the aqueous GeH3-SnH3 + F⁻ reaction (Ge–Sn cleavage, GeSn cluster model) (extra explicit H2O: 3, etchant: 1 mol/L, pathway: direct, no adduct) was studied in ωB97M-V/SMD//B3LYP-D4 (remark: this method missed its lab check), where its Gibbs free energy of the reactant complex relative to the separated reactants at 25 °C equals 33.2 kJ mol⁻¹, its Gibbs energy of the first transition state relative to the separated reactants (Ge-F forms, Ge-O forms and Ge-Sn breaks, 25 °C) equals 116.1 kJ/mol, its Gibbs energy with respect to the infinitely separated reactants of the intermediate with the bond cleaved and a new group attached to the centre at 25 °C equals 103.7 kJ mol⁻¹, its Gibbs free energy of the second transition state (H transfer) relative to the separated reactants at 25 °C equals 145.7 kJ mol⁻¹ and its ΔG of the product complex vs. separated reactants (25 °C) equals 76.3 kJ mol⁻¹.
hydrolysis of the Ga–P bond in the GaP cluster model Ga(OH)2(H2O)-PH2 by H2O in aqueous solution (hydrolysis in pure water, 2 additional explicit water molecules) was studied in LC-ωPBE-D3(BJ)/SMD//B3LYP-D4 (remark: this method missed its lab check; includes the metal's uptake of water; the metal may hold too few waters), where its Gibbs free energy of the reactant complex relative to the separated reactants at 25 °C equals -1.1 kJ mol⁻¹, its ΔG‡ of the first step (H transfer) measured from the separated reactants at 25 °C equals 55.0 kJ mol⁻¹, its Gibbs energy of the reaction intermediate referenced to the infinitely separated reactants (bond still intact, nothing newly coordinated to the metal except water, 25 °C) equals 13.5 kJ mol⁻¹ and its ΔG of the product complex vs. separated reactants (25 °C) equals -7.0 kJ mol⁻¹.
Within r2SCAN-D4/SMD//B3LYP-D4, the aqueous cleavage of the Si-O bond of Si(OSiH3)2(CH3)-OSiH3 (a cluster model of a low-k organosilicate) by HF with acetic acid (3 more waters included explicitly, 1 mol dm⁻³ etchant with its components already associated, proceeds associatively) (remark: this method missed its lab check) is found to have a Gibbs free energy of the reactant complex relative to the separated reactants at 25 °C of 28.5 kJ mol⁻¹, a G_rel of the 1st TS (Si–F formation with 2-fold H transfer, 25 °C, separated reactants as reference) of 66.4 kJ mol⁻¹, a ΔG for forming the first intermediate, an adduct, from the separate reactants at 25 °C of 60.6 kJ mol⁻¹, a Gibbs free energy of the second transition state (H transfer) relative to the separated reactants at 25 °C of 58.6 kJ mol⁻¹, a G_rel of intermediate 2 (adduct, 25 °C, reference: reactants at infinite separation) of 52.0 kJ mol⁻¹ and a ΔG of the product complex vs. separated reactants (25 °C) of 23.6 kJ mol⁻¹.
the aqueous cleavage of the Si-O bond of SiF-O at a corner of the cage Si4O6, whose other corners bear H (a cluster model of SiO2) by OH⁻ (associative pathway, 3 additional explicit waters, etchant concentration 1 mol/L) was studied in r2SCAN-D4/SMD//B3LYP-D4 (remark: this method missed its lab check), where its Gibbs free energy of the reactant complex relative to the separated reactants at 25 °C equals 34.9 kJ mol⁻¹, its activation free energy ΔG‡ from the isolated reactants to TS1 at 25 °C (H transfer with formation of the Si-O bond) equals 36.6 kJ mol⁻¹, its Gibbs energy of the addition intermediate at 25 °C measured from the isolated reactants equals -66.8 kJ mol⁻¹, its G_rel(TS2) at 25 °C (Si–O bond rupture, isolated reactants = 0) equals -64.1 kJ mol⁻¹ and its ΔG of the product complex vs. separated reactants (25 °C) equals -128.4 kJ mol⁻¹.
the aqueous Zr(OH)3-OZr(OH)3 + Cl⁻ reaction (Zr–O cleavage, ZrO2 cluster model) (plus 3 explicit H2O, etchant conc. 1 M, route beginning with attachment of the incoming group to the metal) was studied in r2SCAN-D4/SMD//B3LYP-D4 (remark: this method missed its lab check; includes the metal's uptake of water; the metal may hold too few waters; forms with a further bridge, which can be much lower, were left out), where its Gibbs free energy of the reactant complex relative to the separated reactants at 25 °C equals -60.1 kJ mol⁻¹, its G_rel of the 1st TS (forming Zr–Cl bond, 25 °C, zero at separated reactants) equals -40.6 kJ mol⁻¹, its G_rel of the intermediate after coordination of a new non-water ligand to the metal and before bond cleavage (25 °C, reference: separated reactants) equals -71.1 kJ mol⁻¹, its G_rel(TS2) at 25 °C (Zr–O bond rupture, isolated reactants = 0) equals -24.4 kJ mol⁻¹ and its ΔG of the product complex vs. separated reactants (25 °C) equals -32.0 kJ mol⁻¹.
the aqueous cleavage of the Ge-O bond of GeF3-OGe(OH)3 (a cluster model of GeO2) by HF2⁻ (3 further explicit waters, etchant at 1 mol/L, associative path) was studied in r2SCAN-D4/SMD//B3LYP-D4 (remark: this method missed its lab check), where its Gibbs free energy of the reactant complex relative to the separated reactants at 25 °C equals 4.2 kJ mol⁻¹, its ΔG for forming the first intermediate, an adduct, from the separate reactants at 25 °C equals -68.2 kJ mol⁻¹, its G(TS2) − ΣG(isolated reactants) for the Ge–O bond-forming step at 25 °C equals -61.3 kJ mol⁻¹, its G_rel of intermediate 2 (adduct, 25 °C, reference: reactants at infinite separation) equals -96.5 kJ mol⁻¹, its ΔG of TS3 vs. separated reactants (Ge-O bond breaking, 3 H transfers, 25 °C) equals -58.1 kJ mol⁻¹ and its ΔG of the product complex vs. separated reactants (25 °C) equals -111.5 kJ mol⁻¹.
Within LC-ωPBE-D3(BJ)/SMD//B3LYP-D4, the aqueous cleavage of the Si-O bond of Si(OH)3-OSO2OH (a cluster model of SiO2 in sulfuric acid) by H3PO4 (3 further explicit waters, etchant at 1 mol/L, associative path) (remark: this method missed its lab check) is found to have a Gibbs free energy of the reactant complex relative to the separated reactants at 25 °C of -27.2 kJ mol⁻¹, a G_rel of the 1st TS (forming Si–O bond, 25 °C, zero at separated reactants) of 9.7 kJ mol⁻¹, a Gibbs energy of the addition intermediate at 25 °C measured from the isolated reactants of 2.2 kJ mol⁻¹ and a ΔG of the product complex vs. separated reactants (25 °C) of -33.8 kJ mol⁻¹.
the aqueous cleavage of the Si-Si bond of Si(SiH3)(CH3)(OH)-SiH3 (a cluster model of silicon with carbon) by F⁻ (3 further explicit waters, etchant at 1 mol/L, associative path) was studied in DLPNO-CCSD(T)/CBS//B3LYP-D4 plus ωB97M-V/SMD solvation (remark: this method missed its lab check), where its Gibbs free energy of the reactant complex relative to the separated reactants at 25 °C equals 23.8 kJ mol⁻¹, its G_rel of the 1st TS (forming Si–F bond, 25 °C, zero at separated reactants) equals 61.9 kJ mol⁻¹, its ΔG for forming the first intermediate, an adduct, from the separate reactants at 25 °C equals 56.5 kJ mol⁻¹, its G(TS2) − G(separated reactants) for the Si–Si bond-breaking step at 25 °C equals 65.6 kJ mol⁻¹, its Gibbs free energy of the second intermediate (bond cleaved, new group on the central atom) relative to the separated reactants at 25 °C equals 45.7 kJ mol⁻¹ and its Gibbs free energy of TS3 (H transfer) relative to the separated reactants at 25 °C equals 49.1 kJ mol⁻¹.
the aqueous cleavage of the Si-Si bond of SiH(OSiH3)2-SiH3 (a cluster model of silicon's native oxide) by HF (associative pathway, 3 additional explicit waters, etchant concentration 1 mol/L) was studied in LC-ωPBE-D3(BJ)/SMD//B3LYP-D4 (remark: this method missed its lab check), where its Gibbs free energy of the reactant complex relative to the separated reactants at 25 °C equals 36.6 kJ mol⁻¹, its G_rel of the 1st TS (Si–F formation with 2-fold H transfer, 25 °C, separated reactants as reference) equals 50.3 kJ mol⁻¹, its ΔG for forming the first intermediate, an adduct, from the separate reactants at 25 °C equals 49.2 kJ mol⁻¹, its G(TS2) − G(separated reactants) for the Si–Si bond-breaking step at 25 °C equals 100.6 kJ mol⁻¹, its Gibbs free energy of the second intermediate (bond cleaved, new group on the central atom) relative to the separated reactants at 25 °C equals 81.2 kJ mol⁻¹ and its ΔG of the product complex vs. separated reactants (25 °C) equals -92.2 kJ mol⁻¹.
Within DLPNO-CCSD(T)/CBS//B3LYP-D4 plus ωB97M-V/SMD solvation, acid hydrolysis of the Si–N bond in the silicon nitride cluster model Si(NHSiH3)3-NH2 by H3O⁺ in aqueous solution (associative pathway, 3 additional explicit waters, etchant concentration 1 mol/L) (remark: this method missed its lab check) is found to have a Gibbs free energy of the reactant complex relative to the separated reactants at 25 °C of -16.1 kJ mol⁻¹, a G_rel of the 1st TS (forming Si–O bond, 25 °C, zero at separated reactants) of 19.4 kJ mol⁻¹, a Gibbs energy of the addition intermediate at 25 °C measured from the isolated reactants of 3.9 kJ mol⁻¹, a free energy of the second transition state (Si–N bond breaking and hydrogen transfer) with respect to the isolated reactants at 25 °C of 23.3 kJ mol⁻¹ and a ΔG of the product complex vs. separated reactants (25 °C) of -71.5 kJ mol⁻¹.
Within ωB97M-V/C-PCM//B3LYP-D4, the aqueous cleavage of the Si-H bond of Si(OSiH3)3-H (a cluster model of silicon's native oxide) by HF with acetic acid (3 further explicit waters, etchant at 1 mol/L, its parts already together, associative path) (remark: this method missed its lab check) is found to have a Gibbs free energy of the reactant complex relative to the separated reactants at 25 °C of 44.7 kJ mol⁻¹, a G_rel of the 1st TS (forming Si–F bond, 25 °C, zero at separated reactants) of 71.2 kJ mol⁻¹, a Gibbs energy of the addition intermediate at 25 °C measured from the isolated reactants of 59.0 kJ mol⁻¹, a G_rel of the second TS (Si–H bond rupture with H transfer, 25 °C, zero at the isolated reactants) of 94.1 kJ mol⁻¹ and a ΔG of the product complex vs. separated reactants (25 °C) of -64.9 kJ mol⁻¹.
Within PBE0-D3(BJ)/SMD//B3LYP-D4, Si–Ge bond oxidation by peracetic acid in water (SiHF2–GeH3 cluster model of SiGe) (3 more waters included explicitly, 1 mol dm⁻³ etchant, oxidation proceeds stepwise) (remark: this method missed its lab check) is found to have a Gibbs free energy of the reactant complex relative to the separated reactants at 25 °C of 27.9 kJ mol⁻¹, an activation free energy ΔG‡ from the isolated reactants to TS1 at 25 °C (H transfer with formation of the Si-O bond) of 29.9 kJ mol⁻¹, a Gibbs energy of the addition intermediate at 25 °C measured from the isolated reactants of 26.7 kJ mol⁻¹, a ΔG(TS2) vs. separated reactants (Ge–O forming, Si–Ge and O–O breaking, H transfer, 25 °C) of 40.3 kJ mol⁻¹ and a ΔG of the product complex vs. separated reactants (25 °C) of -439.4 kJ mol⁻¹.
Within r2SCAN-D4/SMD//B3LYP-D4, the aqueous cleavage of the Ge-H bond of GeH(GeH3)2-H (a cluster model of germanium) by HO2⁻ (keeping its O-O bond) (extra explicit H2O: 3, etchant: 1 mol/L, pathway: direct, no adduct) (remark: this method missed its lab check) is found to have a Gibbs free energy of the reactant complex relative to the separated reactants at 25 °C of 17.4 kJ mol⁻¹, a Gibbs free energy of activation for Ge–O bond formation, Ge–H bond cleavage and H transfer at 25 °C relative to the separated reactants of 105.7 kJ mol⁻¹ and a ΔG of the product complex vs. separated reactants (25 °C) of 14.8 kJ mol⁻¹.
Within DLPNO-CCSD(T)/CBS//B3LYP-D4 plus ωB97M-V/SMD solvation, the aqueous cleavage of the Si-N bond of Si(NH2)2F-NHSiH3 (a cluster model of silicon nitride) by HF (3 further explicit waters, etchant at 1 mol/L, associative path) (remark: this method missed its lab check) is found to have a Gibbs free energy of the reactant complex relative to the separated reactants at 25 °C of 25.1 kJ mol⁻¹, a G_rel of the 1st TS (forming Si–F bond, 25 °C, zero at separated reactants) of 32.2 kJ mol⁻¹, a ΔG for forming the first intermediate, an adduct, from the separate reactants at 25 °C of -48.4 kJ mol⁻¹, a G(TS2) − ΣG(isolated reactants) for the Si–O bond-forming step at 25 °C of 11.5 kJ mol⁻¹, a G_rel of intermediate 2 (adduct, 25 °C, reference: reactants at infinite separation) of 9.3 kJ mol⁻¹ and a G_rel of the 3rd TS (3 H transfers, T = 25 °C, separated reactants as reference) of 15.9 kJ mol⁻¹.
Within r2SCAN-D4/SMD//B3LYP-D4, the HF-induced splitting of the Si–N bond in a water-solvated silicon nitride cluster (Si(OH)3-NH2) (associative pathway, 3 additional explicit waters, etchant concentration 1 mol/L) (remark: this method missed its lab check) is found to have a Gibbs free energy of the reactant complex relative to the separated reactants at 25 °C of -10.4 kJ mol⁻¹, a G_rel of the 1st TS (forming Si–F bond, 25 °C, zero at separated reactants) of -1.0 kJ mol⁻¹, a Gibbs energy of the addition intermediate at 25 °C measured from the isolated reactants of -47.8 kJ mol⁻¹, a G_rel(TS2) at 25 °C (Si–N bond rupture, isolated reactants = 0) of -30.1 kJ mol⁻¹ and a ΔG of the product complex vs. separated reactants (25 °C) of -59.8 kJ mol⁻¹.
Within ωB97M-V/C-PCM//B3LYP-D4, the wet-etch step in which HF and H3O⁺ in water jointly break the Si-O bond of the SiO2 cluster model SiF3-OSi(OH)F2 (3 more waters included explicitly, 1 mol dm⁻³ etchant with its components already associated, proceeds associatively) (remark: this method missed its lab check) is found to have a Gibbs free energy of the reactant complex relative to the separated reactants at 25 °C of 39.8 kJ mol⁻¹, a G_rel of the 1st TS (forming Si–F bond, 25 °C, zero at separated reactants) of 57.7 kJ mol⁻¹, a ΔG for forming the first intermediate, an adduct, from the separate reactants at 25 °C of 42.9 kJ mol⁻¹, a G(TS2) − ΣG(isolated reactants) for the Si–O bond-forming step at 25 °C of 54.7 kJ mol⁻¹, a G_rel of intermediate 2 (adduct, 25 °C, reference: reactants at infinite separation) of 49.3 kJ mol⁻¹ and a Gibbs energy of the third reaction intermediate (adduct) minus the summed Gibbs energies of the individual reactants at 25 °C of 46.8 kJ mol⁻¹.
Si-O bond breaking by H2O, with assistance from H2SO4, in the water-solvated Si(OSiH3)2(OH)-OSiH3 cluster model of SiO2 (3 more waters included explicitly, 1 mol dm⁻³ etchant with its components already associated, proceeds associatively) was studied in LC-ωPBE-D3(BJ)/SMD//B3LYP-D4 (remark: this method missed its lab check), where its Gibbs free energy of the reactant complex relative to the separated reactants at 25 °C equals 31.7 kJ mol⁻¹, its G_rel of the 1st TS (forming Si–O bond, 25 °C, zero at separated reactants) equals 74.2 kJ mol⁻¹, its ΔG for forming the first intermediate, an adduct, from the separate reactants at 25 °C equals 69.4 kJ mol⁻¹, its G_rel of intermediate 2 (adduct, 25 °C, reference: reactants at infinite separation) equals 62.6 kJ mol⁻¹, its G(TS3, Si-O breaking + H transfer) − G(separated reactants) at 25 °C equals 70.0 kJ mol⁻¹ and its ΔG of the product complex vs. separated reactants (25 °C) equals 43.8 kJ mol⁻¹.
the aqueous cleavage of the Si-O bond of Si(CH3)(OH)2-OSiH3 (a cluster model of a low-k organosilicate) by F⁻ with NH4⁺ (3 further explicit waters, etchant at 1 mol/L, its parts already together, associative path) was studied in r2SCAN-D4/SMD//B3LYP-D4 (remark: this method missed its lab check), where its Gibbs free energy of the reactant complex relative to the separated reactants at 25 °C equals 6.4 kJ mol⁻¹, its G_rel of the 1st TS (forming Si–F bond, 25 °C, zero at separated reactants) equals 50.5 kJ mol⁻¹, its Gibbs energy of the addition intermediate at 25 °C measured from the isolated reactants equals 37.1 kJ mol⁻¹, its G_rel(TS2) at 25 °C (Si–O bond rupture, isolated reactants = 0) equals 58.7 kJ mol⁻¹ and its ΔG of the product complex vs. separated reactants (25 °C) equals 17.0 kJ mol⁻¹.
the aqueous reaction between the HF2⁻ anion and Si(OH)3-CH2SiH3 (a cluster analogue of SiC or SiCO) that breaks the Si–C linkage (associative pathway, 3 additional explicit waters, etchant concentration 1 mol/L) was studied in DLPNO-CCSD(T)/CBS//B3LYP-D4 plus ωB97M-V/SMD solvation (remark: this method missed its lab check), where its Gibbs free energy of the reactant complex relative to the separated reactants at 25 °C equals 26.9 kJ mol⁻¹, its G_rel of the 1st TS (forming Si–F bond, 25 °C, zero at separated reactants) equals 62.5 kJ mol⁻¹, its Gibbs energy of the addition intermediate at 25 °C measured from the isolated reactants equals 36.8 kJ mol⁻¹, its Gibbs free energy of TS2 (Si–C bond cleavage with 3 H transfers) relative to the separated reactants at 25 °C equals 144.6 kJ mol⁻¹ and its ΔG of the product complex vs. separated reactants (25 °C) equals -85.1 kJ mol⁻¹.
the wet-etch step in which HF and H3O⁺ in water jointly break the In-O bond of the In2O3 cluster model InF2(H2O)-OIn(OH)2(H2O) (extra explicit H2O: 3, etchant: 1 mol/L, preassociated, pathway: metal binds incoming ligand first) was studied in LC-ωPBE-D3(BJ)/SMD//B3LYP-D4 (remark: this method missed its lab check; includes the metal's uptake of water; the metal may hold too few waters; forms with a further bridge, which can be much lower, were left out), where its Gibbs free energy of the reactant complex relative to the separated reactants at 25 °C equals -127.7 kJ mol⁻¹, its G_rel of the 1st TS (forming In–F bond, 25 °C, zero at separated reactants) equals -99.7 kJ mol⁻¹, its G_rel of the intermediate after coordination of a new non-water ligand to the metal and before bond cleavage (25 °C, reference: separated reactants) equals -143.0 kJ mol⁻¹ and its ΔG of the product complex vs. separated reactants (25 °C) equals -83.2 kJ mol⁻¹.
the wet-etch reaction in which aqueous HF2⁻ breaks the Ge-Ge bond of germanium modeled as a GeH(GeH3)F-GeH3 cluster (associative pathway, 3 additional explicit waters, etchant concentration 1 mol/L) was studied in PBE0-D3(BJ)/SMD//B3LYP-D4 (remark: this method missed its lab check), where its Gibbs free energy of the reactant complex relative to the separated reactants at 25 °C equals 32.2 kJ mol⁻¹, its ΔG for forming the first intermediate, an adduct, from the separate reactants at 25 °C equals 28.7 kJ mol⁻¹, its Gibbs free energy of the second intermediate (bond cleaved, new group on the central atom) relative to the separated reactants at 25 °C equals 131.3 kJ mol⁻¹, its G_rel of the 3rd TS (2 H transfers, T = 25 °C, separated reactants as reference) equals 141.3 kJ mol⁻¹ and its ΔG of the product complex vs. separated reactants (25 °C) equals 23.3 kJ mol⁻¹.
Mo-O bond breaking by H2O, with assistance from NH3, in the water-solvated MoO2(OH)-OMoO2OH cluster model of MoO3 (reactants plus 3 explicit H2O, etchant conc. 1 M, hydrolysis route) was studied in LC-ωPBE-D3(BJ)/SMD//B3LYP-D4 (remark: this method missed its lab check; includes the metal's uptake of water; the metal may hold too few waters; forms with a further bridge, which can be much lower, were left out), where its Gibbs free energy of the reactant complex relative to the separated reactants at 25 °C equals -63.0 kJ mol⁻¹, its Gibbs energy of the transition state relative to the separated reactants (Mo-O breaks and H transfer, 25 °C) equals -26.6 kJ/mol and its ΔG of the product complex vs. separated reactants (25 °C) equals -36.6 kJ mol⁻¹.
Si-Si bond scission (Si cluster model: Si(SiH3)(OH)2-SiH3, etchant: aqueous HO2⁻, O-O bond unbroken) (associative pathway, 3 additional explicit waters, etchant concentration 1 mol/L) was studied in r2SCAN-D4/SMD//B3LYP-D4 (remark: this method missed its lab check), where its Gibbs free energy of the reactant complex relative to the separated reactants at 25 °C equals -22.0 kJ mol⁻¹, its G_rel of the 1st TS (forming Si–O bond, 25 °C, zero at separated reactants) equals 11.1 kJ mol⁻¹, its Gibbs energy of the addition intermediate at 25 °C measured from the isolated reactants equals -12.9 kJ mol⁻¹, its ΔG(TS2) vs. separated reactants (Si-Si breaks, H transfer, 25 °C) equals 15.5 kJ mol⁻¹ and its ΔG of the product complex vs. separated reactants (25 °C) equals -108.2 kJ mol⁻¹.
Within r2SCAN-D4/SMD//B3LYP-D4, the aqueous cleavage of the Ge-O bond of Ge(GeH3)3-OH (a cluster model of germanium) by HF2⁻ (associative pathway, 3 additional explicit waters, etchant concentration 1 mol/L) (remark: this method missed its lab check) is found to have a Gibbs free energy of the reactant complex relative to the separated reactants at 25 °C of 13.6 kJ mol⁻¹, a G_rel of the 1st TS (Ge–F formation with 2-fold H transfer, 25 °C, separated reactants as reference) of 46.7 kJ mol⁻¹, a ΔG for forming the first intermediate, an adduct, from the separate reactants at 25 °C of 25.4 kJ mol⁻¹, a Gibbs free energy of the second transition state (H transfer) relative to the separated reactants at 25 °C of 42.5 kJ mol⁻¹, a G_rel of intermediate 2 (adduct, 25 °C, reference: reactants at infinite separation) of 39.2 kJ mol⁻¹ and a ΔG of TS3 vs. separated reactants (Ge-O bond breaking, 2 H transfers, 25 °C) of 46.2 kJ mol⁻¹.